a regular O atom near the interface of SiO2 on Si0.5Ge0.5(001) strained to Si, 0.1 Å into the Si0.5Ge0.5 from interface 2, total charge +1, reaction: H in a bond of the channel → H on the interface's O; r²SCAN (remark: one path at one site in one model; not checked against measurements); energy change of the reaction (products minus reactants) 0.11 eV
O-site vacancy near the SiO2 (nitrided)/SiC (4H, polar faces) interface, 0.4 Å into the amorphous SiO2 from interface 1, the Si face, (0001), of 4H-SiC against nitrided SiO2, total charge 0, reaction: Si-Si + NH3 → Si-NH2 + H-Si; HSE (remark: one path at one site in one model; an end point may not be fully relaxed; may include a change elsewhere in the stack; the path dips below its start; not checked against measurements); energy change of the reaction (products minus reactants) -0.63 eV
regular O atom near the interface of amorphous SiO2 on rutile SnO2(101), 0.8 Å into the amorphous SiO2 from interface 1, total charge +1, reaction: O-H → H on another O, sought towards the channel's middle; r²SCAN (remark: one path at one site in one model; not checked against measurements); energy change of the reaction (products minus reactants) 0.73 eV
a regular Al-O bond near the interface of amorphous Al2O3 on SnO(001), 0.4 Å into the amorphous Al2O3 from interface 1, total charge 0, reaction: Al-O + H2 → Al-H + H-O; RPBE (remark: one path at one site in one model; an end point may not be fully relaxed; may include a change elsewhere in the stack; the products have a lower arrangement; not checked against measurements); energy change of the reaction (products minus reactants) 0.16 eV
ordinary Ga–O bond near the interface between the HfO2 film and the GaN(0001) surface, 0.0 Å into the GaN from interface 1, the Ga face, (0001), of GaN against HfO2, total charge 0, reaction: among the atoms of Ga-O + H2, a step that breaks O-Hf, O-Hf, Hf-O, Hf-O, Hf-H, Hf-O, O-Hf and H-H and forms O-H, O-Hf, Hf-O, O-Hf, Hf-O, Hf-O, Hf-H and Hf-O; r2SCAN+rVV10 (remark: one path at one site in one model; may include a change elsewhere in the stack; not checked against measurements); energy change of the reaction (products minus reactants) -0.10 eV
vacant O site near the interface of SiO2 on the (001) surface of Si0.75Ge0.25 strained to Si, 0.9 Å into the Si0.75Ge0.25 from interface 1, total charge 0, reaction: among the atoms of Si-Si + NH3, a step that breaks N-H and forms Si-H; HISS (remark: one path at one site in one model; not checked against measurements); energy change of the reaction (products minus reactants) -0.55 eV
nitrogen vacancy near the Si3N4/Si(001) interface, 0.5 Å into the Si from interface 2, total charge +1, reaction: among the atoms of the N vacancy + H2, a step that breaks Si-Si and H-H and forms Si-H, Si-H and Si-H; HISS (remark: one path at one site in one model; not checked against measurements); energy change of the reaction (products minus reactants) -1.17 eV
unbroken Ga-O bond near the interface between amorphous SiO2 and β-Ga2O3(-201), 0.0 Å into the β-Ga2O3 from interface 1, total charge 0, reaction: Ga-O + HF → Ga-F + H-O; HISS (remark: one path at one site in one model; may include a change elsewhere in the stack; not checked against measurements); energy change of the reaction (products minus reactants) 0.09 eV
Ge dangling bond with two Ge and one O back bonds near the Ge(001)/HfO2 interface, 0.4 Å into the Ge from interface 2, the lower (001) face of Ge against HfO2, total charge 0, reaction: Ge• + H2O → Ge-OH + H; r2SCAN+rVV10 (remark: one path at one site in one model; the start was held apart, and is no minimum; the released atom ends up bonded, not free; may include a change elsewhere in the stack; the path dips below its start; not checked against measurements); energy change of the reaction (products minus reactants) 0.55 eV
V_O near an interface of HfO2/SiO2/Si(110), 0.5 Å into the amorphous SiO2 from interface 1, the upper (110) face of Si against SiO2, total charge +1, reaction: among the atoms of Si-H-Si, a step that breaks Si-H and forms Si-Si and O-H; HSE (remark: one path at one site in one model; the products have a lower arrangement; not checked against measurements); energy change of the reaction (products minus reactants) 0.26 eV
ordinary Hf-O bond near the o-phase HfO2(100)/a-SiO2 interface, 0.6 Å into the orthorhombic HfO2 from interface 1, total charge 0, reaction: Hf-O + H2O → Hf-OH + H-O; r²SCAN (remark: one path at one site in one model; not checked against measurements); energy change of the reaction (products minus reactants) 0.27 eV
Si dangling bond (backed by one Ge, one O and one Si) near the interface of HfO2/SiO2 on Si0.75Ge0.25(001) strained to Si, 0.6 Å into the Si0.75Ge0.25 from interface 1, the upper (001) face of Si0.75Ge0.25 against SiO2, total charge 0, reaction: Si-F → bare Si + F in a nearby bond; HISS (remark: one path at one site in one model; not checked against measurements); energy change of the reaction (products minus reactants) 2.48 eV